Computed values

compound  space group  case  method  result  experimental value
orthorhombic Hg2SnSe4  Pmn21, No. 31  -  r2SCAN  E_f -0.32 eV/atom  -
tetragonal La3Nb2N6  I4/mmm, No. 139  -  r2SCAN  shear modulus 83.2 GPa; elastic modulus (E) 214 GPa  -
orthorhombic Sc2Pd2In  Immm, No. 71  -  r2SCAN  net magnetic moment μ 0.00 μ_B/atom  -
orthorhombic Yb2NiPb  Amm2, No. 38  -  r²SCAN+U  energy of the trivalent state relative to the divalent state 0.28 eV per ion; volumetric shrinkage −ΔV/V on valence change from 2+ to 3+ 10.1 %  -
orthorhombic ordered CuGa0.5Al0.5S2  Pmn21, No. 31  -  r2SCAN  D_calc 3.96 g/cm3; decomposition energy (negative if stable) 13 meV/atom; E_coh 4.08 eV/atom  -
orthorhombic RbGe3As3  Cmc21, No. 36  -  r2SCAN  calculated band-gap energy 1.26 eV  -
hexagonal ThB2  P6/mmm, No. 191  -  r2SCAN  mean atomic volume 13.6 Å³ per atom  -
orthorhombic Ta3Fe2Si3  Cmcm, No. 63  no spin  r2SCAN  mean atomic volume 13.7 Å³ per atom  -
Co3Ge  Fm-3m  -  r2SCAN  E_f -0.02 eV/atom  -
monoclinic Ti5Sn2S12  C2/m, No. 12  -  r²SCAN+rVV10  D_calc 3.60 g/cm3; E_coh 4.88 eV/atom  -
tetragonal Li4NF  I41/a, No. 88  -  HSE06  calculated band-gap energy 3.50 eV  -
tetragonal AgI  P42/ncm, No. 138  -  r²SCAN+D4  D_calc 5.68 g/cm3; decomposition energy (negative if stable) 91 meV/atom  AgI (cubic): density 5.67 g/cm³
monoclinic Pb3SiO5  P21, No. 4  -  PBE  mean atomic volume 17.4 Å³ per atom  -
rhombohedral Mn2CrRuO6  R3, No. 146  -  r²SCAN+U  calculated direct gap E_g^dir 0.68 eV  -
orthorhombic Mg3TeS2  Imm2, No. 44  -  HSE06  calculated band-gap energy 2.87 eV  -
cubic TaAuZn  F-43m, No. 216  -  r2SCAN  Bader charge on Au -1.77 e  -